DFT results

1. HfO2 in the polar orthorhombic Pca2_1 structure with Gd replacing 12.5% and Ti replacing 6.25% of the cations, charge-balanced by vacancies on 3.12% of the O sites, σ = 0, Hf26Gd4Ti2O62 SQS (one configuration), monodomain, direction 1 = longest axis, direction 3 = +P defined from the fluorite structure: DFT-HSE06 (remark: not checked against measurements; the polar phase is strongly distorted) 33 component of the piezoelectric strain tensor d -1.0 pm/V, 31 component of the piezoelectric strain tensor d -2.0 pm/V, 32 component of the piezoelectric strain tensor d -0.5 pm/V, 15 component of the piezoelectric strain tensor d 0.1 pm/V, 24 component of the piezoelectric strain tensor d 7.4 pm/V, piezoelectric strain coefficient d33,f of a laterally clamped film, along c -1.63 pm/V
2. HfO2:Dy (Pca2₁, 12.5% cation-site substitution, 3.12% of O sites vacant for charge balance), σ = 0, Hf28Dy4O62 SQS (one configuration), monodomain, direction 1 = longest axis, direction 3 = +P defined from the fluorite structure: DFT-r2SCAN (remark: not checked against measurements) 33 component of the piezoelectric strain tensor d -0.8 pm/V, 31 component of the piezoelectric strain tensor d -0.2 pm/V, 32 component of the piezoelectric strain tensor d -2.4 pm/V, 15 component of the piezoelectric strain tensor d 1.5 pm/V, 24 component of the piezoelectric strain tensor d 8.0 pm/V, piezoelectric strain coefficient d33,f of a laterally clamped film, along c -1.70 pm/V
3. HfO2:(Y,Ta) in the polar Pca2₁ phase, on 12.5% and 12.5% of cation sites respectively, σ = 0, Hf24Y4Ta4O64 SQS (one configuration), monodomain, direction 1 = longest axis, direction 3 = +P defined from the fluorite structure: DFT-PBEsol (remark: not checked against measurements) 33 component of the piezoelectric strain tensor d -2.4 pm/V, 31 component of the piezoelectric strain tensor d -3.4 pm/V, 32 component of the piezoelectric strain tensor d -1.7 pm/V, 15 component of the piezoelectric strain tensor d -3.0 pm/V, 24 component of the piezoelectric strain tensor d 8.6 pm/V, piezoelectric strain coefficient d33,f of a laterally clamped film, along c -3.97 pm/V
4. indium-doped wurtzite Al0.75Sc0.25N (8.33% of cation sites), zero stress, single Al32Sc12In4N48 SQS, monodomain state: r²SCAN+rVV10 (remark: this method missed its lab check) 33 component of the piezoelectric strain tensor d 13.5 pm/V, 31 component of the piezoelectric strain tensor d -5.2 pm/V, 15 component of the piezoelectric strain tensor d -3.1 pm/V, piezoelectric strain coefficient d33,f of a laterally clamped film, along c 8.26 pm/V